Simulation summary

| formula | symmetry | system | functional | nearest-neighbor distance of V at the dislocation core, charge state +1 [angstrom] | q_Löwdin(V) at the dislocation core, defect charge q = +1 [e] | Hirshfeld magnetic moment of V at the dislocation core in charge state +1 [Bohr magnetons] | lowest-energy site to core center distance (q = +1) [angstrom] | excess Voronoi volume of its most stable site in the clean dislocation core, for charge state +1 [%] |
|---|---|---|---|---|---|---|---|---|
| Si | Fd-3m | interstitial V at the perfect screw dislocation, Burgers vector 1/2⟨110⟩, line along ⟨110⟩, core structure: glide set, reconstructed with a double period, one defect per 15.4 Å of line | r²SCAN | 2.60 | 0.70 | 2.76 | 1.4 | 4.1 |